NaRb₅O₂Te (P4/mmm, tetragonal), neutral Rb-site vacancy (VRb) (12-fold site), 36-atom cell / DD-RSH-CAM / largest spin moment on one atom: 0.526 μB
La₂BaS₄ (Cmcm, orthorhombic), neutral interstitial F atom (Fᵢ), 28-atom cell, from the pure elements / N12 (remark: doubtful: it includes the strain energy of another functional's geometry) / formation energy: -2.2 eV